Relaxed structures from a DFT study of C on P's site at the P core of the 90° Shockley partial in InP (F-43m)

They can include metastable forms and reference structures, such as a clean host or a free molecule. Learned potentials proposed many of the starting structures, and made any amorphous part.

The defect in the dipole's cell (CIn288P287, charge -1), relaxed in r2SCAN:
576
Lattice="20.4103 -20.5032 0.021 22.9027 20.5032 -0.0398 0 0 16.707" pbc="T T T"
P 11.417 -10.667 0.019
P 21.14 -7.263 0.002
P 28.333 -7.241 0.002
In 8.95 -6.367 0.015
In 23.551 -6.397 0
In 30.736 -6.374 0.026
P 37.679 -3.924 0.013
P 8.85 -3.811 0.013
P 23.701 -3.836 -0.004
P 30.879 -3.808 0.012
In 3.957 -2.979 0.005
In 18.936 -2.985 -0.003
In 26.11 -2.958 -0.008
P 19.372 -0.451 -0.008
In 1.09 0.425 0.001
In 8.18 0.406 0.034
P 36.876 2.922 -0.01
P 22.075 2.99 -0.011
In 17.378 3.902 -0.005
In 24.494 3.864 -0.013
P 17.44 6.446 0.006
P 24.601 6.421 -0.006
P 31.884 6.359 0.039
In 19.832 7.284 -0.004
In 27.024 7.265 -0.001
In 34.305 7.25 -0.013
P 12.646 9.793 -0.012
P 19.839 9.834 0.005
P 27.053 9.827 -0.007
In 15.037 10.637 0.036
In 22.235 10.695 -0.009
In 29.475 10.68 0.008
P 29.44 13.245 -0.016
P 22.178 13.252 -0.015
In 17.384 14.038 0.003
In 24.582 14.105 -0.022
In 19.621 17.491 -0.028
P 3.519 -0.441 0.064
In 31.888 3.778 0.107
P 15.001 13.182 0.096
In 14.549 0.594 0.195
In 33.255 -2.791 0.361
C 33.978 -0.651 0.895
In 12.056 0.595 1.46
P 35.723 -0.649 1.59
P 12.755 -3.718 1.927
In 12.673 -6.297 2.029
P 30.118 -0.509 1.975
In 25.406 0.444 1.995
In 40.815 0.437 2.044
P 11.425 3.039 2.011
In 6.751 3.896 2.03
In 13.786 3.943 2.046
In 9.062 7.284 2.028
In 23.213 17.511 2.048
P 22.819 20.056 2.044
P 17.617 -17.512 2.085
In 20.024 -16.652 2.092
P 19.909 -14.097 2.09
P 27.08 -14.06 2.066
In 15.027 -13.268 2.095
In 22.315 -13.242 2.089
P 15.037 -10.687 2.091
P 22.287 -10.684 2.086
P 29.447 -10.677 2.077
In 31.856 -9.891 2.087
In 10.216 -9.766 2.114
In 17.464 -9.825 2.094
In 24.687 -9.819 2.087
P 31.84 -7.356 2.094
P 17.52 -7.257 2.098
P 24.728 -7.264 2.084
P 10.232 -7.177 2.101
In 19.948 -6.404 2.092
In 27.13 -6.418 2.081
P 27.245 -3.862 2.071
P 5.218 -3.817 2.105
P 20.106 -3.842 2.097
In 36.462 -3.087 2.092
In 22.533 -2.966 2.081
In 29.647 -3.041 2.07
In 7.642 -2.914 2.14
In 15.284 -2.927 2.058
P 15.911 -0.44 2.118
P 22.96 -0.426 2.06
In 4.772 0.429 2.129
In 18.285 0.426 2.108
P 4.387 2.977 2.069
P 18.509 2.984 2.083
P 25.714 2.994 2.062
In 35.535 3.725 2.062
In 28.172 3.822 2.066
In 20.903 3.854 2.084
P 35.507 6.323 2.061
P 21.006 6.412 2.087
P 28.246 6.392 2.081
P 13.839 6.477 2.082
In 30.685 7.228 2.137
In 16.243 7.268 2.095
In 23.407 7.28 2.085
P 16.241 9.813 2.118
P 23.436 9.84 2.083
P 30.708 9.814 2.097
In 18.631 10.666 2.095
In 25.847 10.697 2.082
P 18.579 13.216 2.098
P 25.809 13.259 2.071
In 20.963 14.089 2.077
In 28.226 14.125 2.076
P 20.829 16.643 2.06
In 34.209 -6.502 2.214
P 33.061 2.828 2.214
P 7.229 -0.376 2.251
In 32.552 0.264 2.347
P 34.129 -3.976 2.411
P 12.319 -0.417 3.854
In 36.922 0.381 3.854
P 39.479 -0.433 4.029
In 28.903 0.423 4.007
In 11.645 -2.883 4.087
P 26.498 -0.437 4.117
In 1.117 0.429 4.148
P 36.825 2.947 4.13
P 14.923 2.974 4.12
P 7.873 3.105 4.14
In 39.26 3.817 4.12
In 10.264 3.94 4.11
P 10.254 6.482 4.118
P 24.43 16.649 4.141
In 19.608 17.543 4.121
P 21.222 -17.521 4.178
In 23.621 -16.662 4.182
P 16.268 -14.118 4.175
P 23.503 -14.107 4.178
In 18.687 -13.255 4.176
In 25.898 -13.251 4.172
P 11.42 -10.685 4.193
P 18.676 -10.692 4.176
P 25.853 -10.699 4.174
In 28.25 -9.869 4.17
In 13.833 -9.771 4.17
In 21.09 -9.833 4.175
P 21.146 -7.272 4.174
P 28.251 -7.329 4.175
P 13.862 -7.184 4.15
In 30.663 -6.582 4.189
In 16.313 -6.365 4.182
In 23.553 -6.4 4.17
In 9.03 -6.237 4.193
P 30.645 -4.065 4.164
P 37.675 -3.886 4.183
P 16.437 -3.801 4.19
P 23.704 -3.843 4.164
P 9.064 -3.63 4.198
In 3.931 -2.991 4.183
In 18.906 -2.964 4.179
In 26.114 -2.979 4.156
P 3.525 -0.448 4.173
P 19.372 -0.432 4.236
In 14.717 0.401 4.193
In 21.806 0.436 4.179
P 29.367 2.947 4.173
P 22.093 2.989 4.166
In 17.312 3.834 4.163
In 24.513 3.855 4.155
P 31.89 6.304 4.231
P 17.406 6.393 4.182
P 24.619 6.419 4.166
In 34.306 7.226 4.158
In 12.651 7.294 4.169
In 19.802 7.251 4.174
In 27.04 7.277 4.166
P 12.637 9.832 4.175
P 19.825 9.807 4.179
P 27.081 9.848 4.165
In 15.043 10.632 4.21
In 22.22 10.679 4.171
In 29.505 10.727 4.175
P 22.169 13.235 4.164
P 29.509 13.311 4.159
In 17.375 14.064 4.18
In 24.571 14.094 4.157
In 31.876 3.7 4.303
P 15.01 13.17 4.258
In 8.353 0.586 4.381
In 32.933 -3.113 4.508
P 32.292 -0.621 5.042
In 10.84 0.588 5.651
P 30.229 -0.629 5.923
P 36.129 -0.497 6.114
In 40.766 0.424 6.116
In 29.599 -3.113 6.234
In 25.4 0.453 6.234
P 11.429 3.037 6.174
In 20.894 3.841 6.25
In 28.146 3.845 6.24
In 13.82 3.86 6.222
P 13.832 6.417 6.239
P 35.553 6.393 6.249
In 9.063 7.277 6.221
P 25.799 13.241 6.243
In 20.958 14.101 6.244
In 28.215 14.102 6.241
P 20.813 16.659 6.214
In 23.203 17.525 6.221
P 22.814 20.073 6.182
P 17.585 -17.522 6.252
In 20.004 -16.668 6.261
P 19.896 -14.108 6.267
P 27.079 -14.067 6.274
In 22.305 -13.254 6.267
In 15.066 -13.231 6.263
P 15.052 -10.661 6.254
P 22.276 -10.694 6.267
P 29.447 -10.681 6.261
In 31.851 -9.873 6.29
In 10.218 -9.772 6.279
In 17.479 -9.817 6.262
In 24.676 -9.828 6.259
P 17.534 -7.256 6.255
P 24.711 -7.274 6.263
P 31.842 -7.336 6.303
P 10.232 -7.182 6.277
In 19.959 -6.403 6.26
In 27.115 -6.444 6.265
In 12.672 -6.301 6.263
P 27.203 -3.891 6.261
P 5.197 -3.847 6.262
P 20.118 -3.847 6.254
P 12.743 -3.715 6.269
In 22.545 -2.975 6.256
In 36.494 -3.043 6.27
In 7.608 -2.922 6.263
In 15.252 -2.912 6.3
P 6.983 -0.434 6.315
P 22.983 -0.437 6.259
In 4.612 0.422 6.296
In 18.127 0.433 6.308
P 4.377 2.981 6.256
P 18.486 2.98 6.257
P 25.703 3.001 6.251
In 35.627 3.825 6.262
In 6.751 3.886 6.256
P 21 6.402 6.26
P 28.241 6.408 6.26
In 30.68 7.24 6.293
In 16.226 7.254 6.27
In 23.405 7.267 6.252
P 16.233 9.803 6.297
P 23.432 9.827 6.257
P 30.706 9.822 6.265
In 18.627 10.657 6.264
In 25.845 10.681 6.252
P 18.579 13.208 6.259
In 34.234 -6.525 6.375
P 15.664 -0.374 6.417
P 33.216 2.912 6.432
P 34.184 -3.989 6.508
In 33.836 0.422 6.798
P 10.57 -0.436 8.029
In 29.181 0.422 8.183
In 37.35 0.406 8.153
In 25.89 -13.202 8.346
P 25.871 -10.653 8.35
In 28.276 -9.817 8.347
P 13.897 -7.231 8.326
In 16.338 -6.396 8.349
P 16.491 -3.841 8.344
P 23.707 -3.836 8.35
In 18.939 -2.985 8.349
In 26.119 -2.958 8.345
In 11.268 -2.904 8.259
P 19.377 -0.45 8.342
P 39.735 -0.454 8.274
P 26.677 -0.433 8.259
In 1.08 0.423 8.346
In 21.786 0.439 8.324
P 36.869 2.938 8.34
P 7.93 2.981 8.322
P 22.08 2.99 8.341
P 29.403 2.969 8.311
P 15.001 3.109 8.335
In 39.282 3.848 8.319
In 10.291 3.894 8.274
In 17.377 3.906 8.348
In 24.499 3.861 8.337
P 10.252 6.441 8.302
P 24.605 6.418 8.346
In 34.31 7.244 8.343
In 12.653 7.252 8.327
In 19.83 7.287 8.348
P 12.645 9.793 8.342
P 27.055 9.823 8.346
In 22.232 10.697 8.343
P 29.441 13.238 8.337
P 22.173 13.255 8.335
In 17.383 14.03 8.35
In 24.579 14.106 8.33
P 24.442 16.663 8.309
In 19.625 17.493 8.319
P 21.207 -17.523 8.353
In 23.605 -16.662 8.359
P 16.276 -14.094 8.358
P 23.506 -14.101 8.355
In 18.696 -13.241 8.358
P 11.418 -10.672 8.374
P 18.675 -10.678 8.356
In 13.843 -9.803 8.35
In 21.09 -9.823 8.355
P 21.142 -7.262 8.356
P 28.304 -7.264 8.356
In 8.95 -6.369 8.368
In 23.552 -6.397 8.354
In 30.704 -6.424 8.38
P 30.78 -3.86 8.369
P 37.681 -3.928 8.35
P 8.849 -3.813 8.367
In 3.953 -2.979 8.356
P 3.512 -0.442 8.415
In 8.178 0.405 8.388
P 31.889 6.348 8.392
P 17.438 6.451 8.36
In 27.028 7.26 8.351
P 19.836 9.837 8.355
In 15.038 10.632 8.392
In 29.479 10.671 8.357
In 14.548 0.595 8.549
In 31.88 3.765 8.47
P 14.999 13.178 8.453
In 33.183 -3.085 8.664
P 33.926 -0.614 9.261
In 12.056 0.596 9.814
P 36.003 -0.629 10.086
P 12.755 -3.719 10.28
In 25.41 0.443 10.339
P 17.613 -17.508 10.44
In 20.024 -16.652 10.445
P 19.908 -14.097 10.444
P 27.08 -14.06 10.419
In 22.315 -13.243 10.443
P 15.037 -10.688 10.446
P 22.285 -10.685 10.441
P 29.447 -10.678 10.431
In 31.857 -9.891 10.444
In 17.464 -9.825 10.447
In 24.685 -9.82 10.442
P 24.725 -7.265 10.441
In 19.948 -6.404 10.446
In 27.126 -6.419 10.442
In 12.674 -6.299 10.382
P 27.239 -3.861 10.434
P 20.108 -3.843 10.45
In 22.535 -2.967 10.434
In 15.284 -2.927 10.41
P 30.082 -0.499 10.373
P 22.963 -0.427 10.409
In 40.825 0.445 10.395
P 4.386 2.976 10.421
P 11.424 3.039 10.365
P 18.509 2.985 10.435
P 25.719 2.992 10.415
In 35.542 3.714 10.436
In 28.178 3.817 10.428
In 6.75 3.895 10.383
In 13.786 3.944 10.4
In 20.903 3.855 10.434
P 35.507 6.315 10.422
P 21.005 6.413 10.437
P 28.248 6.387 10.435
P 13.838 6.478 10.436
In 9.062 7.283 10.383
In 23.407 7.28 10.435
P 23.434 9.841 10.433
In 18.631 10.665 10.448
In 25.846 10.697 10.432
P 18.578 13.216 10.449
P 25.807 13.26 10.422
In 20.962 14.088 10.43
In 28.225 14.124 10.426
P 20.828 16.644 10.41
In 23.214 17.511 10.401
P 22.824 20.057 10.399
In 15.027 -13.27 10.45
In 10.217 -9.769 10.468
P 31.844 -7.354 10.451
P 17.521 -7.257 10.452
P 10.232 -7.18 10.454
P 5.215 -3.817 10.456
In 36.504 -3.142 10.458
In 29.639 -3.037 10.466
In 7.64 -2.915 10.492
P 15.912 -0.44 10.469
In 4.766 0.428 10.481
In 18.287 0.426 10.457
In 30.687 7.222 10.49
In 16.242 7.271 10.451
P 16.238 9.816 10.479
P 30.709 9.809 10.45
In 34.223 -6.524 10.59
P 7.224 -0.376 10.604
P 33.039 2.876 10.62
P 34.155 -3.989 10.796
In 32.387 0.4 11.065
P 12.32 -0.418 12.206
In 11.645 -2.883 12.439
P 39.535 -0.438 12.411
In 28.845 0.425 12.396
In 37.039 0.42 12.36
P 21.222 -17.52 12.532
In 23.622 -16.662 12.535
P 16.271 -14.109 12.533
P 23.504 -14.107 12.531
In 18.691 -13.251 12.532
In 25.9 -13.249 12.525
P 11.421 -10.686 12.548
P 18.676 -10.689 12.53
P 25.856 -10.697 12.528
In 28.253 -9.865 12.524
In 13.833 -9.772 12.525
In 21.091 -9.832 12.53
P 21.144 -7.272 12.529
P 28.255 -7.325 12.532
P 13.862 -7.185 12.504
In 30.668 -6.577 12.549
In 16.313 -6.366 12.535
In 23.551 -6.402 12.527
In 9.029 -6.237 12.545
P 30.658 -4.057 12.54
P 16.436 -3.801 12.542
P 23.697 -3.845 12.522
P 9.064 -3.629 12.55
In 3.931 -2.991 12.536
In 18.905 -2.964 12.531
In 26.106 -2.985 12.521
P 3.524 -0.448 12.528
P 26.457 -0.439 12.483
In 1.116 0.43 12.507
In 14.719 0.401 12.546
In 21.803 0.437 12.527
P 29.367 2.944 12.542
P 14.924 2.974 12.473
P 22.092 2.989 12.517
P 36.838 2.966 12.509
P 7.872 3.106 12.494
In 17.313 3.833 12.516
In 39.275 3.831 12.485
In 10.264 3.941 12.464
In 24.512 3.855 12.506
P 17.407 6.392 12.535
P 24.618 6.419 12.516
P 10.255 6.484 12.473
In 34.308 7.225 12.521
In 12.652 7.295 12.524
In 19.803 7.251 12.526
In 27.039 7.277 12.518
P 12.638 9.834 12.531
P 19.825 9.807 12.532
P 27.08 9.848 12.516
In 22.22 10.678 12.524
In 29.503 10.729 12.525
P 22.169 13.236 12.517
P 29.508 13.313 12.509
In 17.386 14.046 12.545
In 24.571 14.094 12.509
P 24.429 16.649 12.495
In 19.625 17.529 12.487
P 37.697 -3.906 12.558
P 19.37 -0.432 12.586
P 31.884 6.326 12.605
In 15.043 10.635 12.576
P 15.013 13.174 12.642
In 8.352 0.586 12.733
In 31.875 3.734 12.73
In 32.94 -3.094 12.9
P 32.287 -0.609 13.576
In 10.841 0.588 14.002
P 30.176 -0.633 14.309
P 36.073 -0.516 14.491
In 40.782 0.425 14.508
P 11.429 3.037 14.527
P 22.824 20.072 14.549
P 17.595 -17.521 14.613
In 20.011 -16.666 14.618
P 19.899 -14.106 14.622
P 27.081 -14.063 14.627
In 22.308 -13.252 14.621
In 15.059 -13.238 14.622
P 15.049 -10.666 14.609
P 22.279 -10.692 14.621
P 29.453 -10.673 14.616
In 31.856 -9.862 14.646
In 10.217 -9.767 14.632
In 17.475 -9.82 14.617
In 24.678 -9.827 14.614
P 17.531 -7.258 14.609
P 24.714 -7.274 14.618
P 10.231 -7.179 14.63
In 19.955 -6.405 14.615
In 27.118 -6.445 14.625
In 12.672 -6.299 14.616
P 27.205 -3.893 14.621
P 5.197 -3.846 14.615
P 20.11 -3.849 14.608
P 12.743 -3.714 14.622
In 29.604 -3.127 14.627
In 22.535 -2.976 14.611
In 36.502 -3.046 14.633
In 7.609 -2.921 14.616
P 22.961 -0.437 14.615
In 25.37 0.46 14.601
P 4.378 2.983 14.61
P 18.486 2.979 14.609
P 25.695 3.005 14.607
In 20.893 3.84 14.602
In 28.139 3.849 14.604
In 35.603 3.804 14.645
In 6.753 3.889 14.61
In 13.82 3.858 14.575
P 13.833 6.415 14.593
P 21.001 6.401 14.612
P 28.235 6.413 14.615
P 35.547 6.378 14.608
In 9.066 7.283 14.575
In 16.228 7.25 14.625
In 23.405 7.267 14.604
P 23.432 9.827 14.609
P 30.702 9.837 14.622
In 18.63 10.653 14.622
In 25.844 10.682 14.604
P 18.586 13.202 14.625
P 25.8 13.242 14.596
In 20.963 14.096 14.602
In 28.215 14.103 14.593
P 20.823 16.654 14.58
In 23.21 17.523 14.581
P 31.851 -7.324 14.659
In 34.23 -6.472 14.749
In 15.252 -2.912 14.653
P 6.985 -0.433 14.668
In 4.614 0.423 14.65
In 18.128 0.432 14.661
In 30.669 7.261 14.659
P 16.237 9.799 14.655
P 15.665 -0.375 14.769
P 33.217 2.837 14.827
P 34.176 -3.933 14.921
In 33.83 0.328 15.502
P 10.571 -0.435 16.381
In 29.145 0.425 16.541
In 37.299 0.365 16.54
In 11.269 -2.903 16.612
P 39.705 -0.46 16.642
P 26.65 -0.43 16.615
In 10.291 3.895 16.627
P 21.213 -17.521 16.709
In 23.61 -16.657 16.713
P 16.276 -14.098 16.713
P 23.511 -14.096 16.709
In 18.694 -13.242 16.712
In 25.896 -13.194 16.7
P 18.674 -10.679 16.71
P 25.882 -10.643 16.703
In 13.843 -9.801 16.703
In 21.089 -9.824 16.708
In 28.288 -9.798 16.7
P 13.896 -7.23 16.68
In 16.337 -6.396 16.703
P 16.489 -3.841 16.698
In 21.778 0.441 16.685
P 7.93 2.982 16.675
P 29.401 2.973 16.667
P 15.002 3.107 16.688
In 39.279 3.841 16.674
P 10.253 6.442 16.655
In 12.654 7.252 16.68
P 24.448 16.661 16.668
